DFT results

Task: estimate the GGA-PBE result for orthorhombic Al₃GaPSbAs₂ in Amm2, #38 (+1.2% biaxial strain in the (001) plane).
Answer: cell parameter a 4.148 Å, b 8.310 Å, c 11.45 Å, density 3.815 g cm⁻³, mean nearest-neighbour (NN) spacing 2.475 Å and shortest center-to-vertex distance in the Al coordination polyhedron 2.430 Å

Task: estimate the PBE+U result for AgMn3F10 in Fddd.
Answer: cell parameter a 7.546 Å, b 13.48 Å and c 16.07 Å

Task: estimate the r2SCAN meta-GGA result for rhombohedral Hf₃VN₄ in R3̄m, #166 (at 1.5 GPa).
Answer: cell parameter a 3.154 Å, c 30.22 Å, density 12.29 g cm⁻³, mean nearest-neighbour (NN) spacing 2.203 Å and mean V-site bond distance (CN = 6) 2.159 Å

Task: estimate the GGA-PBEsol result for orthorhombic Sn₅SSe₂Te₂ in Imm2, #44.
Answer: cell parameter a 4.266 Å, b 6.075 Å, c 21.37 Å, density 6.229 g cm⁻³, mean nearest-neighbour (NN) spacing 2.960 Å and shortest center-to-vertex distance in the S coordination polyhedron 2.884 Å